DFT results

## Ta(110) (bare) against a-Si3N4 terminated by NH2 at 4.3 per nm² and NH at 4.3 per nm², initial uptake of MoF6 with no inhibitor, at 10 Pa precursor
transition-state theory on optB88-vdW//r2SCAN+rVV10 (no better than guessing on published processes) results
remark: r2SCAN+rVV10 missed its lab check on sticking probabilities; first steps on ideal surfaces, not a film's selectivity; one patch of a glass that a learned potential made; the slab has a lower form; this approach missed its lab check on selectivity; uptake on Ta(110) may be too high
log10 of the uptake rate ratio of Ta(110) to Si3N4 at 250 °C: 0.5
log10 of the uptake rate ratio of Ta(110) to Si3N4 at 400 °C: 1.8